{"compound": "Hf3TiZn4", "space_group": "P4/mmm", "method": "r²SCAN", "remark": "metallic, and in good metals electrons carry most of the heat", "bulk/shear modulus ratio": 2.18, "P-wave velocity VP [km s⁻¹]": 4.38, "transverse sound velocity [km s⁻¹]": 2.33, "vm [km s⁻¹]": 2.61, "Debye characteristic temperature [K]": 302, "κph,min [W m-1 K-1]": 0.76}
{"compound": "CuVZn", "space_group": "Cmme, orthorhombic", "method": "r²SCAN", "remark": "metallic, and in good metals electrons carry most of the heat", "bulk/shear modulus ratio": 3.33, "P-wave velocity VP [km s⁻¹]": 5.09, "transverse sound velocity [km s⁻¹]": 2.36, "vm [km s⁻¹]": 2.66, "Debye characteristic temperature [K]": 338, "κph,min [W m-1 K-1]": 1.0}